Mo in place of one Cu atom 1.2 Å below the Cu(110) surface by rev-vdW-DF2 -> signed vertical distance of Mo above the clean slab's top atoms -1.09 Å, shift of Mo from its lattice site 0.07 Å, distance between Mo and the closest Cu atom 2.55 Å, Mo Bader charge 0.49 e, maximal displacement magnitude among host atoms 0.12 Å
bare Si(111), with adatoms and rest atoms (2×2), recoil ejection of Si from the surface, kick along the outward normal to the Si atom, which has 3 Si-Si bonds to the surface and lies 0.70 Å below the highest atom, 1.54 nm² cell at 0 K by HSE06 on r2SCAN geometries (remark: the same calculation in r2SCAN missed its lab check on differences between elements' cohesive energies) -> single-point removal energy of neutral Si with no geometry optimization 6.58 eV
gaseous SnF2 in the saturated vapor over solid Sn2F4, molecules joined by long bonds, space group C2/c, 4 formula units per primitive cell by r2SCAN-D4//rev-vdW-DF2 (remark: the same calculation in rev-vdW-DF2 missed its lab check on differences between like compounds; melting and decomposition are ignored) -> gas-phase mole fraction at the 1 Torr saturation temperature 0.25
non-crystalline In-Ga oxide of metal composition In:Ga = 2:1, O atom (bonded to 2 In and 2 Ga at 1.89 to 2.47 Å), defect-free, quenched sample 1 by r²SCAN (remark: such values missed their lab check; a learned potential made the glass; the sign means little, as η is near 1) -> electric quadrupole coupling constant C_Q of the O-17 nucleus -2.32 MHz, electric field gradient asymmetry parameter 0.96
one Y atom on free-standing graphene with a divacancy whose 4 rim atoms each carry one H by HSE06+rVV10 on r2SCAN+rVV10 geometries (remark: the same calculation in r2SCAN+rVV10 missed its lab check) -> binding energy at the most stable site, relative to the free atom (positive = bound) 2.83 eV, ΔETS for atom permeation, referenced to the gas-phase atom -0.57 eV, ΔE at the most stable site, relative to an adatom on the defect-free sheet -1.14 eV, energy change from an adatom on the pristine sheet to the transition state for crossing the sheet 1.12 eV
gaseous Se(iPr), name: isopropylselenium by ωB97M-V//ωB97X-D3(BJ) -> weight of Se-centered 4p orbitals in the vertical-ionization hole orbital 95 %, RMS radius of the orbital vacated by vertical ionization 1.5 Å
cubic Li2Pd3B (lithium palladium boride) (space group P4332), r2SCAN structure by PBEsol + Boltzmann transport with a constant mean free path (remark: the same calculation in r2SCAN missed its lab check) -> ordinary RH at 295 K (low-field limit, negative if electron-like) -5.47 ×10⁻¹⁰ m³/C
a free-standing (100) film of 6 cation layers cut from polar orthorhombic (Pca21) Hf0.5Zr0.5O2, polar axis c, Hf and Zr in alternate planes, at -1.5% biaxial strain, bare by r2SCAN+rVV10 (remark: not checked against measurements) -> normal stress along the film's 4.96 Å in-plane cell edge for bulk material under identical strain (compression negative) -6.33 GPa, in-plane stress perpendicular to the 4.96 Å cell edge in the bulk crystal at the same strain (tensile positive) -6.46 GPa, in-plane shear stress along the 4.96 Å cell axis (absolute value, bulk reference at the same strain) 0.02 GPa, surface stress fxx (x along the 4.96 Å cell edge, tensile > 0) 0.73 N/m, surface stress τ transverse to the 4.96 Å unit-cell edge (τ > 0 tensile) 0.46 N/m, surface shear stress magnitude along the 4.96 Å cell vector 5.40 N/m
dissociative electron ionisation of an isolated CuFCl molecule giving neutral CuCl, F⁺ and 2 outgoing electrons by PBE0-D3(BJ)//ωB97X-D3(BJ) (remark: not checked against measurements) -> thermodynamic threshold energy at 0 K 20.77 eV
an isolated pair of neutral Ar and K atoms, lowest electronic state found, relative to the separate atoms by scalar-relativistic LDA (remark: not checked against measurements) -> interaction energy at a separation of 1 Å 92.17 eV, interaction energy at a separation of 1.1 Å 64.16 eV, interaction energy at a separation of 1.2 Å 46.76 eV, interaction energy at a separation of 1.3 Å 34.89 eV, interaction energy at a separation of 1.4 Å 25.46 eV, interaction energy at a separation of 1.5 Å 18.52 eV
hydroxylated α-Al2O3(0001), with 15.3 bridging OH per nm², band of the antisymmetric Mo-F stretch of F bonded to Mo (mixed with the bend of OH bonded to two Al; the higher in wavenumber of 2 such; one mode per cell) at the reacting site after the step O-H* + MoF6 → O-MoF5* + HF, 1.4 nm² cell by rev-vdW-DF2 (remark: such values missed their lab check in r2SCAN+rVV10; the product may have lower forms; less sure, as it couples to atoms that were held) -> harmonic frequency 594 cm-1
gas-phase reaction NiCl2(NHMe2) → NiCl2 + HNMe2 by r2SCAN-D4//PBE0-D3(BJ) (remark: this method missed its lab check) -> bond dissociation enthalpy, ΔH_298 138.5 kJ/mol
OH-terminated amorphous HfO2 (6.7 OH nm⁻²), reaction [C4H10O3Si]H* + HfCp(NMe2)3 → [C4H10O3Si]Hf(C5H5)(NMe2)2* + HNMe2 (HfCp(NMe2)3 = (cyclopentadienyl)tris(dimethylamido)hafnium) at a full inhibitor layer of butyltrihydroxysilane (bound by Si(nBu)(OH)3 + OH* → SiC4H11O3* + H2O; 4.2 per nm²), 1.19 nm² cell, gas at 10 Pa by transition-state theory on ωB97M-V//r2SCAN+rVV10 (remark: not checked against measurements; from a constrained structure, not a true saddle; one patch of a glass that a learned potential made; the reference layer relaxed to a lower form; with estimated vibrations) -> Arrhenius activation energy referenced to the adsorbed state at 250 °C 0.42 eV, common logarithm of the forward reaction rate coefficient (per second, from the adsorbed state) at 250 °C 4.0, log10 of the reaction probability per surface collision at 250 °C -6.9
reaction MoO(PhEt)* → MoO* + PhEt* on Mo(111), PhEt: ethylbenzene by r2SCAN+rVV10//rev-vdW-DF2 (remark: the same calculation in rev-vdW-DF2 missed its lab check) -> ETS − EIS, with the adsorbed reactant as initial state 0.77 eV
amorphous form of InGaZnO4, O atom (bonded to 2 Ga and 2 Zn; 3.90 Å from the defect) at an O vacancy holding one H (charge -1; as H on metal; the missing O was bonded to 2 Ga and 1 Zn; nearest metals Zn at 1.6 Å, Ga at 1.8 Å, Ga at 1.9 Å, Zn at 3.2 Å and In at 3.3 Å) by r²SCAN (remark: not checked against measurements; a learned potential made the glass; it may ionize in a larger cell; metals trap two of the electrons, and in HSE06 such forms are almost never as stable as charge +1; without the cell's charged background, about 0.2 eV higher per unit of positive charge; with the core hole its sign may differ) -> initial-state O 1s core-level binding energy shift relative to the O average in the defect-free film -0.15 eV, defect-induced initial-state shift in the O 1s binding energy of the same atom 0.14 eV
isolated neutral S–Kr diatomic system, lowest electronic state found, spin-unrestricted by scalar-relativistic r2SCAN -> difference between the numbers of majority- and minority-spin electrons at 0.5 Å 4, difference between the numbers of majority- and minority-spin electrons at 0.6 Å 4, difference between the numbers of majority- and minority-spin electrons at 0.7 Å 4, difference between the numbers of majority- and minority-spin electrons at 0.8 Å 4, difference between the numbers of majority- and minority-spin electrons at 0.9 Å 0.00, difference between the numbers of majority- and minority-spin electrons at 1 Å 0.00
bare, unpassivated (100) TiN, C atom (bonded to 2 H, C and Ga, and to Ti of the surface; one of 2 alike) of intact adsorbed GaEt3, coverage 0.86 per nm² by RPBE ΔSCF on r2SCAN+rVV10 geometries (remark: not checked against measurements; the hole is probably overscreened in this small cell) -> core-level C 1s binding-energy shift (relative to C bonded to 2 H, C and Ga in gaseous GaEt3, after adding the adsorbate-free surface's work function) -2.18 eV
α-cristobalite SiO2(101) surface with 4.9 single silanol groups per nm², band of the Si-O stretch of OH bonded to Hf and Si (mixed with the motion of the slab's own bonds; one mode per cell) at the reacting site after the step O-HfCl3* + H2O → O-HfCl2(OH)* + HCl (earlier: HfCl4 binds at O-H and loses Cl as HCl), 1.6 nm² cell by rev-vdW-DF2 (remark: the product may have lower forms) -> ⟨d⟩ of the stretching bonds 1.689 Å
reaction 3 Al(C2H5)3(g) + RhF6(g) → RhAl(s) + 2 AlF3(g) + 9 C2H4(g) + 9/2 H2(g) by RPBE//rev-vdW-DF2 (remark: this method missed its lab check, putting depositions too far uphill) -> electronic energy of reaction -9.55 eV, ΔrG at 200 °C, pi = 1 bar for every gas -18.03 eV, ΔrG at 300 °C, pi = 1 bar for every gas -19.52 eV, ΔrG at 400 °C, pi = 1 bar for every gas -21.00 eV
gas-phase reaction Zr(SiH3)4 → Zr(SiH3)3 + SiH3 by PBE0-D3(BJ) -> initial-state Zr-Si bond length for the ligand that is lost 2.742 Å, total WMBO to the leaving ligand 0.94, relaxed force constant (1/compliance constant) of the scissile bond 108 N/m, total Bader charge of the departing ligand in the reactant complex -0.41 e, non-ZPE-corrected dissociation energy to fragments in their unrelaxed geometries 233 kJ/mol
Mg-for-Zn substitution at the (11-20) 180° domain wall of wurtzite-structure ZnO, the armchair inversion boundary, charge 0, one defect per 116 Å² of wall, wall moving held flat by HSE06 on r2SCAN+rVV10 geometries (remark: not checked against measurements) -> energy barrier for the DW to step through the point defect, easy direction of motion 0.974 eV, barrier to the wall stepping through the defect in the less favorable direction 0.975 eV, highest overall energy barrier for domain-wall motion past the defect in the easier direction 0.978 eV, overall energy barrier for the domain wall to pass the defect, harder direction 0.978 eV, intrinsic domain-wall motion barrier (no defect) for the same wall area 0.965 eV
gas-phase dissociative ionization e⁻ + Ru(CO)4(PMe3) → Ru(CO)4⁺ + PMe3 + 2 e⁻ by PBE0-D3(BJ)//ωB97X-D3(BJ) (remark: not checked against measurements) -> thermodynamic threshold energy at 0 K 9.50 eV
tetragonal SnO2 (P42/mnm) with 4.17% of the Sn atoms replaced by Nb (1.1×10²¹ cm⁻³), periodic array of neutral dopants, at the undoped r2SCAN lattice, no spin-orbit coupling by LAK on r2SCAN geometries (remark: not checked against measurements; dopant states pin the Fermi level, so the carrier count is an estimate) -> band velocity relative to the undoped band's (corrected for the array's band folding, conduction band, at the level that 0.5 electrons per dopant would reach) 0.96, spectral weight kept by the unfolded band (conduction band, at the level that 0.5 electrons per dopant would reach) 96 %, share of the band on Nb (conduction band, at the level that 0.5 electrons per dopant would reach) 0.4 %, share of the band on the replaced atom before doping (conduction band, at the level that 0.5 electrons per dopant would reach) 2.4 %
NiSi(010) (Pnma, b < a and b < c) with 0.9 I atoms per nm² adsorbed on the clean surface, reaction I(g) → I(surface), 1.13 nm² cell by r2SCAN+rVV10 (remark: not checked against measurements; the starting surface has a lower form) -> mean differential reaction energy over the range from zero to this coverage -2.86 eV
beta-trisilicon tetranitride (space group P63/m), oxygen-carbon pair (O_N–C_N), in its lowest form at each charge by HSE06 (remark: the pair may not be bound; the supercell may bias an open shell's anisotropy; not checked against measurements) -> thermodynamic transition level ε(+1/0) relative to the valence band maximum at a hydrostatic volumetric strain of -1.5% 1.190 eV, thermodynamic transition level ε(+1/0) relative to the valence band maximum at a hydrostatic volumetric strain of +1.5% 1.219 eV, Fermi level above EV at which the stable charge state changes between +1 and 0, with -2% biaxial strain in the (001) plane 1.136 eV, Fermi level above EV at which the stable charge state changes between +1 and 0, with +2% biaxial strain in the (001) plane 1.250 eV, (+1/0) charge transition level above the VBM at -1% strain under uniaxial stress along [100], most favorable defect orientation 1.159 eV, (+1/0) charge transition level above the VBM at +1% strain under uniaxial stress along [100], most favorable defect orientation 1.191 eV
gas-phase dissociative ionization e⁻ + W(iPr)Cl5 → WCl5⁺ + iPr + 2 e⁻ by PBE0-D3(BJ)//ωB97X-D3(BJ) (remark: not checked against measurements) -> thermodynamic threshold energy at 0 K 9.30 eV
CHC adsorbed on Al-terminated θ-CuAl2(001), 1.46 nm² cell by RPBE//rev-vdW-DF2 (remark: not checked against measurements; the surface itself rearranges; lies above a mixture of thinner and denser layers in rev-vdW-DF2) -> E_form per adsorbate (mean, 4.1 nm⁻², reference states CH4(g), H2(g)) 3.96 eV
a single Cl adatom on Pt(111) by r2SCAN+rVV10 (remark: this method missed its lab check on barriers; the program warned about an electronic state) -> lowest-barrier direction's hop activation energy 0.306 eV
the aqueous conversion of [Zn(NH2OH)(H2O)5]²⁺ (octahedral, singlet, ligand bound by 1 amine N, protonated at O on N) to [Zn(NH2OH)(H2O)4]²⁺ (trigonal bipyramidal, singlet, ligand bound by 1 amine N, protonated at O on N), balanced by liquid water; ligand, in any protonation state: hydroxylamine by r2SCAN-D4/SMD//B3LYP-D4 with no outer waters (remark: not checked against measurements; a structure keeps a stray imaginary mode) -> standard Gibbs energy change (ΔG°, 25 °C) 10.8 kJ/mol
dipolar dissociation (DD) channel e⁻ + GeH3I → H⁻ + [GeH2I]⁺ + e⁻ (gas phase) by PBE0-D3(BJ)//ωB97X-D3(BJ) (remark: not checked against measurements) -> thermodynamic threshold energy at 0 K 10.43 eV
3C-carborundum, chlorine dopant on a carbon site (Cl_C), 3C polytype, charge +2, spin 1/2, about Td symmetry, nucleus: Si with 3 C at 1.82 Å and 1 Cl at 2.31 Å, with the most spin, mean of 4 alike by DD-PBE0 on HSE06 geometries (remark: the cell is far too small for this state) -> spin-up minus spin-down electron count in the atom's Voronoi cell 0.051 electrons
the gas-phase dissociative ionization e⁻ + Rh(Me-amd)(C2H4) → Rh(Me-amd)⁺ + C2H4 + 2 e⁻, Me-amd: N,N'-dimethylacetamidinato by r2SCAN-D4//ωB97X-D3(BJ) (remark: not checked against measurements) -> thermodynamic threshold energy at 0 K 8.31 eV